{"formula": "chalcopyrite AgGaSe2", "sg": "I-42d", "case": "(110) surface, 8.4 Å film", "xc": "HSE06@PBE", "CBM depth below vacuum [eV]": 4.03}
{"formula": "monoclinic silicon", "sg": "C2/m", "xc": "PBEsol", "d_min (non-H atoms only) [Å]": 2.316}
{"formula": "ferroelectric lithium niobate", "case": "neutral niobium vacancy defect (Vac(Nb)), 40 atoms/cell", "xc": "PBEsol", "total spin moment m_s of the cell [Bohr magnetons]": 5, "maximum local spin moment [Bohr magnetons]": 0.818}
{"formula": "rhombohedral CuIrO3", "sg": "R-3c", "xc": "SevenNet-0 (machine-learned potential)", "E_f [eV per atom]": -0.60}
{"formula": "rhombohedral Na2TaNbO6", "sg": "R3", "xc": "r2SCAN", "electron effective mass m* [m0]": 0.76}
{"formula": "tetragonal SnSiGe2", "sg": "P-4m2", "xc": "PBEsol", "density of states within about 0.4 eV of the Fermi energy [states/eV per atom]": 0.066}
{"formula": "hexagonal Ge3C", "sg": "P6_3mc", "case": "neutral germanium vacancy defect (Vac(Ge)) (next to 3 C), 32-atom simulation cell, Ge-rich chemical potentials", "xc": "PET-MAD-S 1.6 (machine-learned potential)", "energy of formation [eV]": 0.73}
{"formula": "Ga3AlAs4", "sg": "Pmm2", "case": "Ge substituting for Al, 1 in 4", "xc": "PBE+D3(BJ)", "remark": "doubtful: it includes the strain energy of another functional's geometry", "substitution energy E_sub [eV]": 1.58}